Calculated properties

Crystal; Symmetry; Case; Functional; Remark; Surface energy per unit area [J/m2]; experiment
CoAl5; P2/m, #10; (001) surface plane, 19.4 Å thick layer; PBE; doubtful: it includes the strain energy of another functional's geometry; 0.94; -
ScInAl2N4; P3m1, #156; (11-20) surface plane, 6.6 Å thick layer; PET-MAD-S 1.6 (machine-learned potential); -; 1.58; -
titanium dioxide; Pnma, #62; (001) surface plane, 13.5 Å thick layer; PBEsol; -; 0.79; TiO2 (rutile, P42/mnm): mean surface energy = 2.2 J/m² (surface enthalpy)
stishovite (silica); P42/mnm, #136; (101) surface plane, 6.8 Å thick layer; SevenNet-0 (machine-learned potential); -; 1.56; SiO2 (amorphous): mean surface energy = 0.259 J/m² (296 K, surface in air, HF solution calorimetry)
HfTaN2; P-6m2, #187; (11-20) surface plane, 6.0 Å thick layer; LDA; doubtful: it includes the strain energy of another functional's geometry; 3.08; -
FeSi-type PdAl; -; (001) surface plane, 4.9 Å thick layer; SevenNet-l3i5 (machine-learned potential); -; 1.26; -
Li3AlGa2S3Se3; Cm, #8; (010) surface plane, 16.5 Å thick layer; r2SCAN+SOC; doubtful: it includes the strain energy of another functional's geometry; 0.32; -
B27 titanium monosilicide; -; (100) surface plane, 12.9 Å thick layer; PET-OMat-S (machine-learned potential); -; 2.27; -
Cd2ZnS2Se; Imm2, #44; (010) surface plane, 6.2 Å thick layer; PBE; -; 0.37; -
chalcopyrite copper gallium diselenide; -; (110) surface plane, 11.9 Å thick layer; PBE; doubtful: it includes the strain energy of another functional's geometry; 0.31; -
TiMoN2; P-6m2, #187; (11-20) surface plane, 7.1 Å thick layer; MACE-MPA-0 (machine-learned potential); -; 2.16; -
ZrTiSi2; Pmn21, #31; (100) surface plane, 7.5 Å thick layer; PBE; -; 1.82; -
hafnium titanate; I-4m2, #119; (100) surface plane, 7.8 Å thick layer; optB88-vdW; doubtful: it includes the strain energy of another functional's geometry; 0.96; -
B1 sodium chloride; -; (001) surface plane, 11.2 Å thick layer; CHGNet 0.3.0 (machine-learned potential); -; 0.12; surface energy = 0.3 J/m² ((001) face, extrapolated to 0 K, cleavage or contact angle)
rutile VO2; P42/mnm; (100) surface, 4.6 Å film; PBE; doubtful: it includes the strain energy of another functional's geometry; 0.81; -
YNi2Ge2; I4/mmm; (100) surface, 4.1 Å film; MACE-MPA-0 (machine-learned potential); -; 1.33; -
CoPd; P63/mmc, #194; (10-10) surface plane, 6.9 Å thick layer; MACE-MPA-0 (machine-learned potential); -; 1.48; -
Fe2Ni; Immm, #71; (010) surface plane, 5.1 Å thick layer; r2SCAN; doubtful: it includes the strain energy of another functional's geometry; 2.54; -
fcc ruthenium; -; (311) surface plane, 11.5 Å thick layer; PBE; -; 2.93; -
ZrTiSi4; P2/c, #13; (001) surface plane, 8.5 Å thick layer; PBEsol; -; 2.25; -
PbSiO4; Pmn21; (100) surface, 9.0 Å film; LDA; doubtful; 0.55; -
HfTaB2; P4/mmm, #123; (110) surface plane, 7.0 Å thick layer; r2SCAN+rVV10; doubtful: it includes the strain energy of another functional's geometry; 2.60; -
tungsten; Pm-3n, #223; (111) surface plane, 5.5 Å thick layer; r2SCAN; doubtful: it includes the strain energy of another functional's geometry; 3.85; W (Im-3m): mean surface energy = 2.9 J/m²
cadmoselite (cadmium selenide); -; (10-10) surface plane, 3.7 Å thick layer; WC; -; 0.33; -
cobalt antimony sulfide; Pbca, #61; (001) surface plane, 5.8 Å thick layer; PET-MAD-S 1.6 (machine-learned potential); -; 0.81; -
fergusonite YNbO4; C2/c; (010) surface, 10.9 Å film; r2SCAN+D3(BJ)-ATM; -; 1.45; -
KNa2Cl3; Immm, #71; (010) surface plane, 11.8 Å thick layer; PBEsol; -; 0.12; -
rock salt hafnium nitride; -; (001) surface plane, 6.8 Å thick layer; r2SCAN; -; 1.63; -
Cu3Sn; Pmmn, #59; (100) surface plane, 8.7 Å thick layer; LDA; doubtful: it includes the strain energy of another functional's geometry; 1.54; -
Sc5AlN6; C2/m, #12; (100) surface plane, 6.7 Å thick layer; PET-OMAD-S (machine-learned potential); -; 1.23; -
Hf3CN2; Immm, #71; (010) surface plane, 6.9 Å thick layer; PET-MAD-S 1.6 (machine-learned potential); -; 1.71; -
SnGeSb2; R3m, #160; (11-20) surface plane, 9.7 Å thick layer; MACE-MPA-0 (machine-learned potential); -; 0.21; -